Calculated properties

Task: estimate the HSE06-D3(BJ)//r²SCAN+rVV10 result for a neutral Sb atom on Si's site in biaxially strained (−1.5%) clean Si(001)-(2×1) (in-plane supercell area 2.29 nm²) (remark: r2SCAN+rVV10 missed its lab check; its electronic state is in doubt; may include the trapping of the dopant's carrier; the reference's carrier lies at the surface, so it depends on that one's depth).
Answer: segregation energy to the 2nd atomic layer from the 9th (negative = energetically favored) -0.56 eV

Q: What does HSE06-D3(BJ)//r²SCAN+rVV10 give for a neutral Pb atom on Si's site in clean Si(001)-2×1, with its top layer of As (2.36 nm² cell) (remark: r2SCAN+rVV10 missed its lab check)?
A: The segregation energy to the 2nd atomic layer from the 9th (negative = energetically favored) is -0.57 eV, the segregation energy from the ninth to the third atomic layer (between the dimer rows), negative if favourable is -0.47 eV, the segregation energy from layer 9 to layer 4 (between dimer rows), negative if favorable is -0.34 eV, the ΔE_seg (L9 → L4, sub-dimer-row site), <0 favourable is 0.27 eV and the E_seg(9→6), negative = favourable is -0.02 eV.